Calculations on the (001) surface of AuGa5Te8 (space group P-42m) with r²SCAN+rVV10 (remark: may be polar) yield a surface energy per unit area of 0.35 J/m2.
Calculations on the hexagonal Nb2SiC (10-11) surface (space group P63/mmc, hexagonal) with DFT-r2SCAN yield a surface energy per unit area of 2.28 J/m2.
With DFT-r2SCAN, we obtain for the cubic V6CoIr (312) surface (space group Pm-3, cubic) a surface energy per unit area of 3.10 J/m2.
Calculations on the (010) surface of Sr2Sc2O5 (space group Pbam) with DFT-r2SCAN yield a surface energy per unit area of 0.87 J/m2.
Calculations on the B2 cesium fluoride (221) surface with DFT-r2SCAN (remark: perhaps lowered by a distortion) yield a surface energy per unit area of 0.23 J/m2.
Calculations on the rhombohedral Pd8Ge2As (01-12) surface (space group R-3c, rhombohedral) with DFT-r2SCAN yield a surface energy per unit area of 1.29 J/m2.
With DFT-r2SCAN, we obtain for the (10-10) surface of hexagonal FeGe (space group P6/mmm) a surface energy per unit area of 1.28 J/m2.
With DFT-r2SCAN, we obtain for the monoclinic Mg2Zn3SeS4 (010) surface (space group Cm, monoclinic) a surface energy per unit area of 0.56 J/m2.
With r²SCAN+U+rVV10, we obtain for the monoclinic Li4Ni3Ti5O16 (20-1) surface (space group Cm, monoclinic) a surface energy per unit area of 1.13 J/m2.
Calculations on the (0001) surface of Nb2Cr2C3 (space group R-3m) with r²SCAN+rVV10 yield a surface energy per unit area of 1.82 J/m2.
With DFT-r2SCAN, we obtain for the cubic InAl26P27 (110) surface (space group F-43m, cubic) a surface energy per unit area of 1.03 J/m2.
Calculations on the (211) surface of Gd2HgS4 (space group I-42d) with DFT-r2SCAN yield a surface energy per unit area of 0.59 J/m2.
With r²SCAN+rVV10, we obtain for the monoclinic Cu2InSe3 (010) surface (space group Cc, monoclinic) a surface energy per unit area of 0.59 J/m2.
With r²SCAN+rVV10, we obtain for the cubic potassium tantalum oxide (100) surface (remark: may be polar) a surface energy per unit area of 1.76 J/m2.
With DFT-r2SCAN, we obtain for the orthorhombic HfMoTc (301) surface (space group Imma, orthorhombic) a surface energy per unit area of 2.96 J/m2.
Calculations on the (10-11) surface of Ba7Sr8LaO16 (space group R-3m) with DFT-r2SCAN yield a surface energy per unit area of 0.63 J/m2.
Calculations on the CrB-type tungsten monoboride (130) surface with DFT-r2SCAN yield a surface energy per unit area of 2.55 J/m2.
Calculations on the tetragonal AgGa3As2Te2 (114) surface (space group P-4m2, tetragonal) with r²SCAN+rVV10 yield a surface energy per unit area of 0.55 J/m2.
With r²SCAN+rVV10, we obtain for the monoclinic HfTeO5 (001) surface (space group C2/c, monoclinic) a surface energy per unit area of 1.42 J/m2.
Calculations on the orthorhombic LiNiMnO4 (211) surface (space group Imma, orthorhombic) with DFT-r2SCAN yield a surface energy per unit area of 1.36 J/m2.
With DFT-r2SCAN, we obtain for the tetragonal TmAgMo2O8 (100) surface (space group P4/nnc, tetragonal) a surface energy per unit area of 0.42 J/m2.
With DFT-r2SCAN, we obtain for the monoclinic Ba15ZnO4F24 (010) surface (space group Cm, monoclinic) a surface energy per unit area of 0.68 J/m2.
Calculations on the orthorhombic La2Ni (001) surface (space group Pnma, orthorhombic) (non-spin-polarized) with DFT-PBEsol yield a surface energy per unit area of 0.80 J/m2.
Calculations on the (100) surface of LiSc4Pt3 (space group I4/mmm) with DFT-r2SCAN yield a surface energy per unit area of 1.38 J/m2.
Calculations on the orthorhombic Hg2InBr (130) surface (space group Cmcm, orthorhombic) with r²SCAN+rVV10 yield a surface energy per unit area of 0.33 J/m2.
Calculations on the trigonal BaBi2O6 (11-22) surface (space group P-31m, trigonal) with DFT-r2SCAN yield a surface energy per unit area of 0.78 J/m2.
Calculations on the (10-11) surface of Sb2AsTe (space group R-3m) with r²SCAN+rVV10 (remark: perhaps lowered by a distortion) yield a surface energy per unit area of 0.27 J/m2.
Calculations on the monoclinic Ca2Co3O8 (110) surface (space group C2/m, monoclinic) (non-spin-polarized) with DFT-r2SCAN yield a surface energy per unit area of 1.07 J/m2.
Calculations on the YMg2 Laves phase (10-12) surface with DFT-r2SCAN yield a surface energy per unit area of 1.06 J/m2.
Calculations on the trigonal VCr3Ga2C2 (01-11) surface (space group P3m1, trigonal) (non-spin-polarized) with DFT-r2SCAN yield a surface energy per unit area of 2.13 J/m2.
With DFT-r2SCAN, we obtain for the cubic Ni3InN (211) surface (space group Pm-3m, cubic) (non-spin-polarized) a surface energy per unit area of 1.50 J/m2.
Calculations on the (001) surface of Zr3PbC (space group Pnma) with DFT-r2SCAN yield a surface energy per unit area of 1.72 J/m2.